DFT results

Compound & Symmetry & Method & Result \\
\hline
SrLu$_2$O$_4$ & Fd-3m & an optimally tuned hybrid (PBE-based, with a spin-orbit correction) & calculated excess of the least direct gap over the band gap, by the optimally tuned hybrid 0.26 eV \\
CsCaCl3 & R-3c & an optimally tuned hybrid (PBE-based, with a spin-orbit correction) & calculated excess of the least direct gap over the band gap, by the optimally tuned hybrid 0.00 eV \\
LiSrAgTe2 & P3m1 & an optimally tuned hybrid (PBE-based, with a spin-orbit correction) & calculated excess of the least direct gap over the band gap, by the optimally tuned hybrid 0.00 eV \\
Hf$_2$TiN$_4$ & Imma & an optimally tuned hybrid (PBE-based, with a spin-orbit correction) & calculated excess of the least direct gap over the band gap, by the optimally tuned hybrid 0.18 eV \\
BaHgSe$_2$ & Amm2 & an optimally tuned hybrid (PBE-based, with a spin-orbit correction) & calculated excess of the least direct gap over the band gap, by the optimally tuned hybrid 0.16 eV \\
AlO(OH) & Fdd2 & an optimally tuned hybrid (PBE-based) & calculated excess of the least direct gap over the band gap, by the optimally tuned hybrid 0.00 eV; tuned share of exact exchange at short range 34.7 %; spread of the Wannier function that it's tuned on 0.88 Å² \\
anatase TiO$_2$ & - & an optimally tuned hybrid (PBE-based) & calculated excess of the least direct gap over the band gap, by the optimally tuned hybrid 0.34 eV; tuned share of exact exchange at short range 20.7 %; spread of the Wannier function that it's tuned on 1.12 Å² \\
monoclinic AuHg$_2$Te$_2$F & P2$_1$ & an optimally tuned hybrid (PBE-based, with a spin-orbit correction) & calculated excess of the least direct gap over the band gap, by the optimally tuned hybrid 0.00 eV \\
LiPF$_6$ & R-3 & an optimally tuned hybrid (PBE-based) & calculated excess of the least direct gap over the band gap, by the optimally tuned hybrid 0.00 eV; tuned share of exact exchange at short range 48.8 %; spread of the Wannier function that it's tuned on 2.30 Å² \\
CaCO$_3$ & P2$_1$2$_1$2$_1$ & an optimally tuned hybrid (PBE-based) & calculated excess of the least direct gap over the band gap, by the optimally tuned hybrid 0.00 eV; tuned share of exact exchange at short range 44.0 %; spread of the Wannier function that it's tuned on 3.23 Å² \\
RbTaTeO$_6$ & Imma & an optimally tuned hybrid (PBE-based, with a spin-orbit correction) & calculated excess of the least direct gap over the band gap, by the optimally tuned hybrid 0.45 eV \\
elpasolite K$_2$LiInF$_6$ & - & an optimally tuned hybrid (PBE-based, with a spin-orbit correction) & calculated excess of the least direct gap over the band gap, by the optimally tuned hybrid 0.00 eV \\
Cs3NbF8 & I-42m & an optimally tuned hybrid (PBE-based, with a spin-orbit correction) & calculated excess of the least direct gap over the band gap, by the optimally tuned hybrid 0.02 eV \\
BaPa$_2$O$_6$ & P-3m1 & an optimally tuned hybrid (PBE-based, with a spin-orbit correction) & calculated excess of the least direct gap over the band gap, by the optimally tuned hybrid 0.14 eV \\
Li$_2$SrGeO$_4$ & I-42m & an optimally tuned hybrid (PBE-based, with a spin-orbit correction) & calculated excess of the least direct gap over the band gap, by the optimally tuned hybrid 0.03 eV \\
Sr$_2$SiS$_4$ & P2$_1$/m & an optimally tuned hybrid (PBE-based, with a spin-orbit correction) & calculated excess of the least direct gap over the band gap, by the optimally tuned hybrid 0.21 eV \\